Computed values

Compound & Symmetry & Case & experiment & Theory & Result \\
\hline
rhombohedral Ca₃NiTcO₆ & R-3c & - & - & r2SCAN meta-GGA & mass density 4.64 g/cc; decomposition energy (negative if stable) 68 meV/atom; cohesive energy of the solid 5.53 eV per atom \\
trigonal Zr₂NTe₂ & P-3m1 & - & - & vdW-DF-cx & total magnetic moment per atom 0.00 μB/atom \\
monoclinic aluminum bromide & P2₁/c & - & density = 3.205 g/cm³ (291 K) & r²SCAN+D4 & mass density 3.33 g/cc \\
delta-magnesium borohydride & - & - & - & r²SCAN+rVV10 & calculated E_g 5.71 eV \\
rhombohedral CsYTe₂ & R-3m & - & - & HSE06 hybrid DFT & calculated minimum direct band gap 2.78 eV \\
K4Ra2SnAs4 & P61 & - & - & HSE06 hybrid DFT & calculated minimum direct band gap 1.09 eV \\
orthorhombic strontium bromide & Pnma & - & SrBr2 (P4/n): formation enthalpy = -716 kJ/mol (298 K) & r2SCAN meta-GGA & formation enthalpy -2.42 eV per atom \\
Zn3In2S6 & P3m1 & - & - & DD-RSH-CAM with spin-orbit coupling & calculated lowest direct band-to-band transition energy minus band gap in DD-RSH-CAM 0.00 eV \\
M-type lutetium tantalate & - & gap: G0W0 & - & the Bethe-Salpeter equation (on r²SCAN's bands) & E_b^BSE (lowest singlet exciton) 0.988 eV; energy of the first bright exciton relative to the lowest singlet exciton 467 meV; energy difference ΔE between the first non-dark singlet state and the lowest singlet state 0.000 meV; E(S_1) − E(T_1) 116.5 meV \\
trigonal barium magnesium tantalate & P-3m1 & - & density = 7.637 g/cm³ (hexagonal perovskite, ceramic, X-ray density) & r2SCAN meta-GGA & mass density 7.61 g/cc; decomposition energy (negative if stable) -69 meV/atom; cohesive energy of the solid 6.60 eV per atom \\
BaAg3Al2 & P6/mmm & - & - & r2SCAN meta-GGA & mass density 6.52 g/cc; cohesive energy of the solid 3.15 eV per atom; density of states at the Fermi level 0.59 per eV per atom \\
orthorhombic iron diantimonide & Pnnm & - & formation enthalpy = -15.1 kJ/mol (298 K) & r²SCAN+rVV10 & formation enthalpy 0.06 eV per atom \\